First-principles data

PdCo2Fe3 (P4/mmm) by DFT-PBEsol => net moment 2.0 μB per atom
CrFeNaO4 (P4_322) by PBE+U => net moment 0.4 μB per atom
γ-Ni by DFT-PBE => net moment 0.6 μB per atom [experimental value: saturation moment per atom 0.6 μB (fcc)]
Fe3N (P6322) by DFT-PBEsol => net moment 1.4 μB per atom [experimental value: saturation moment per atom 1.51 μB (average per Fe atom)]
RuCoAl (I4mm) by DFT-PBEsol => net moment 0.7 μB per atom
Zn3Cr2Li3 (P4mm) by DFT (LDA) => net moment 1.0 μB per atom
CoRu (Pm-3m), on the lattice of CoFe by DFT-PBEsol => net moment 0.7 μB per atom
Ag2Co7Sn3 (P3m1) by WC => net moment 0.7 μB per atom
CdCoO3 (C2/c) by LAK => net moment 0.6 μB per atom
Mn4Fe3PtO12 (P-1) by PBE+U => net moment 0.1 μB per atom
NbCrCN (R3m) by DFT-r2SCAN => net moment 0.5 μB per atom
Ta2SnMnO8 (C2/m) by B3LYP => net moment 0.4 μB per atom
VHfO4 (Pc), -3% biaxial strain in the (001) plane by DFT-HSE06 => net moment 0.2 μB per atom
double perovskite Ba2NiMoO6 (Fm-3m) by DFT-PBEsol (remark: not the ground state) => net moment 0.2 μB per atom
CuCr2S4 (Fd-3m), at 1.5 GPa by DFT-r2SCAN => net moment 0.7 μB per atom [experimental value: CuCr2S4 (spinel, Fd-3m) at ambient pressure: saturation moment per atom 0.71 μB]
PdCoMn2 (P4/mmm), +2% uniaxial strain along [001] by DFT-PBEsol => net moment 2.2 μB per atom
Cr2AlAs (P21), +3% biaxial strain in the (100) plane, other dimensions held by DFT-PBEsol (remark: doubtful) => net moment 0.3 μB per atom
Ni2FeMn (P4/mmm) by DFT-PBEsol (remark: not the ground state) => net moment 1.4 μB per atom
Zn3CoMnBe3 (P-4m2), +4.5% shear strain between [110] and [001] by DFT-r2SCAN => net moment 0.4 μB per atom
Ni3Y2La2O10 (I4/mmm) by PBE+U => net moment 0.2 μB per atom
Co6Pd (P-3m1), -0.75% biaxial strain in the (0001) plane by DFT-PBEsol (remark: doubtful) => net moment 1.4 μB per atom
ZrTi5CrN7 (I4mm), +2.4% shear strain between [001] and [100] by DFT-r2SCAN => net moment 0.2 μB per atom
Fe2NaGe3O9 (P-1) by DFT-r2SCAN => net moment 0.1 μB per atom
MoK3F6 (Fm-3m), at 15 GPa by rSCAN => net moment 0.3 μB per atom
LiCo3C (Pm-3m) by DFT-PBE => net moment 0.4 μB per atom
WFeSr3O7 (I4mm) by DFT-PBE => net moment 0.3 μB per atom
Cd2Ni4Eu (I4/mcm) by PBE+U => net moment 1.0 μB per atom
Fe5Co3Pt2 (P4/mmm) by DFT (LDA) => net moment 1.9 μB per atom
Sn3Co7Pd2 (P3m1) by DFT-PBEsol => net moment 0.8 μB per atom
CoRh (R-3m), +1.6% uniaxial strain along [0001] by DFT-r2SCAN => net moment 1.4 μB per atom
FeCu4F7 (F-43m) by PBE+U => net moment 0.0 μB per atom
Pd2Co3 (R-3m), +1.6% biaxial strain in the (001) plane by revPBE => net moment 1.2 μB per atom